{"formula": "BaErCuS3", "sg": "Cmcm", "case": "neutral Ba vacancy, Ba-rich", "xc": "r²SCAN", "energy of formation [eV]": 5.90}
{"formula": "C₁₀H₁₂Cl₂CuN₄O₂", "sg": "#2", "case": "Va_C×, site 2i at 0.08 0.16 0.7, C-rich", "xc": "r²SCAN+rVV10", "energy of formation [eV]": -0.40}
{"formula": "L12 GeMn₃", "case": "Va_Mn×, Mn-rich", "xc": "r²SCAN", "energy of formation [eV]": 1.07}
{"formula": "GeSe2", "sg": "Ibam", "case": "neutral Se vacancy, Se-rich", "xc": "r²SCAN+rVV10", "energy of formation [eV]": 1.76}
{"formula": "FeGe₃Ir₄Y₂", "sg": "#115", "case": "Va_Y×, Y-rich", "xc": "r²SCAN", "energy of formation [eV]": 4.34}
{"formula": "La6Cu2C", "sg": "P21/c", "case": "neutral Cu vacancy, Cu-rich", "xc": "r²SCAN", "energy of formation [eV]": 0.62}
{"formula": "CrMg₁₅", "sg": "#187", "case": "Va_Cr×, Cr-rich", "xc": "r²SCAN", "energy of formation [eV]": 0.34}
{"formula": "Ca2MnIr3Ge4", "sg": "P-4m2", "case": "neutral Mn vacancy, Mn-rich", "xc": "r²SCAN", "energy of formation [eV]": 0.86}
{"formula": "AgCu2PS4", "sg": "Pmn21", "case": "neutral Ag vacancy, Ag-rich", "xc": "r²SCAN", "energy of formation [eV]": 0.25}
{"formula": "O₇Rb₂Se₂", "sg": "#15", "case": "Va_O×, site 8f at 0.17 0.48 0.93, O-rich", "xc": "r²SCAN", "energy of formation [eV]": 0.60}
{"formula": "chromium aluminum carbide MAX phase", "sg": "#194", "case": "Va_Al×, Al-rich", "xc": "r²SCAN", "energy of formation [eV]": 2.70}
{"formula": "SrAg5", "sg": "P6/mmm", "case": "neutral Ag vacancy, site 2c at 1/3 2/3 0, Ag-rich", "xc": "r²SCAN", "energy of formation [eV]": 0.63}
{"formula": "Cu2HgSnS4", "sg": "I-42m", "case": "neutral S vacancy, S-rich", "xc": "r²SCAN", "energy of formation [eV]": 1.38}
{"formula": "B1 yttrium bismuthide", "case": "Va_Bi×, Bi-rich", "xc": "r²SCAN+rVV10", "energy of formation [eV]": 3.37}
{"formula": "CaGe₂LaPt", "sg": "#12", "case": "Va_Ge×, site 4i at 0.5 0 0.11, Ge-rich", "xc": "r²SCAN", "energy of formation [eV]": 2.04}
{"formula": "Nd₄PmSe₈Tm₃", "sg": "#166", "case": "Va_Pm×, Pm-rich", "xc": "r²SCAN+rVV10", "energy of formation [eV]": 1.21}